Simulation summary

Formula & Space group & Case & Theory & VBM depth below vacuum [eV] \\
\hline
Ag2Sn3Se8 & C2/m & (110) surface, 13.0 Å film & LDA & 5.45 \\
strontium pyrovanadate (Sr$_2$V$_2$O$_7$) & - & film with its surfaces parallel to the (110) planes, about 12 Å thick (on the ordered crystal's own axes) & HISS & 7.90 \\
BrHSTl$_2$ & - & film with its surfaces parallel to the (100) planes, about 12 Å thick (on the ordered crystal's own axes) & r²SCAN & 5.04 \\
Cl$_4$Cs$_2$O$_2$Ru & I4/mmm, #139 & (100) face, 14.5 Å film & HSE06 & 7.54 \\